DFT results

| Compound | Symmetry | Method | Electronic DOS in a window of about ±0.2 eV centered on the Fermi energy [states/eV per atom] |
|---|---|---|---|
| tetragonal NiZnAl₄ intermetallic | #97 | r2SCAN+rVV10 | 0.330 |